First-principles data

We ran r2SCAN, against HSE06's band edges on Ag_Mg in Mg8N6Zn [P63/mcm, No. 193] and found that its donor level below the CBM is 1.52 eV, its acceptor CTL w.r.t. VBM is 1.50 eV and its deepest defect transition level, from the nearer of the VBM and CBM is 0.68 eV.
We ran r2SCAN, against HSE06's band edges on Ag on Cd's site in Cd3BeO4 [Pmn21] and found that its donor level below the CBM is 1.31 eV, its acceptor CTL w.r.t. VBM is 1.40 eV and its deepest defect transition level, from the nearer of the VBM and CBM is 0.52 eV.
We ran r2SCAN, against HSE06's band edges on Sb on Se's site in Ag2Ga2Se3S [C2] and found that its donor level below the CBM is 1.52 eV, its acceptor CTL w.r.t. VBM is 1.11 eV, its deepest defect transition level, from the nearer of the VBM and CBM is 0.54 eV, its defect emission peak energy is 0.94 eV and its classical capture barrier height in the configuration coordinate diagram is 1.29 eV.
When Al_i in Ca2Hf3O8 [C2/m, No. 12] is calculated with r2SCAN, against HSE06's band edges, the donor level below the CBM is 0.98 eV, the acceptor CTL w.r.t. VBM is 5.17 eV and the deepest defect transition level, from the nearer of the VBM and CBM is 1.28 eV.
When interstitial Ga in BaSn3O4 [P-62c] is calculated with r2SCAN, against HSE06's band edges, the donor level below the CBM is 0.40 eV, the acceptor CTL w.r.t. VBM is 2.45 eV and the deepest defect transition level, from the nearer of the VBM and CBM is 0.40 eV.
When Ti-site vanadium in O10Sn3Ti2 [Cmm2, No. 35] is calculated with r2SCAN, against HSE06's band edges, the donor level below the CBM is 1.76 eV, the acceptor CTL w.r.t. VBM is 2.76 eV and the deepest defect transition level, from the nearer of the VBM and CBM is 1.76 eV.
We ran r2SCAN+rVV10, against HSE06's band edges on Tl_Mg in ordered Mg0.4Cd0.2Zn0.4Te [I-4m2, No. 119] and found that its donor level below the CBM is 1.11 eV, its acceptor CTL w.r.t. VBM is 1.47 eV and its deepest defect transition level, from the nearer of the VBM and CBM is 1.11 eV.
We ran r2SCAN, against HSE06's band edges on Bi vacancy in LaBiO3 [R3c] and found that its donor level below the CBM is 3.22 eV and its acceptor CTL w.r.t. VBM is 1.17 eV.
We ran r2SCAN, against HSE06's band edges on Tc_Ge in Ba5Ge2N6 [C2/c, No. 15] and found that its donor level below the CBM is 0.11 eV and its deepest defect transition level, from the nearer of the VBM and CBM is 0.95 eV.
We ran r2SCAN, against HSE06's band edges on Sc-site vanadium in Sc2S3 (discandium trisulfide) [Fddd, No. 70] and found that its donor level below the CBM is 1.45 eV, its acceptor CTL w.r.t. VBM is 1.39 eV and its deepest defect transition level, from the nearer of the VBM and CBM is 0.61 eV.
When Au_Zn in zinc blende ZnO is calculated with r2SCAN, against HSE06's band edges, the donor level below the CBM is 1.56 eV, the acceptor CTL w.r.t. VBM is 1.72 eV and the deepest defect transition level, from the nearer of the VBM and CBM is 0.84 eV.
When Cu_i in S2Sc2Te [Immm, No. 71] is calculated with a hydrogen-like model (on r2SCAN+rVV10's band mass) (remark: a hydrogen-like estimate), the donor level below the CBM is 0.03 eV and the deepest defect transition level, from the nearer of the VBM and CBM is 0.03 eV.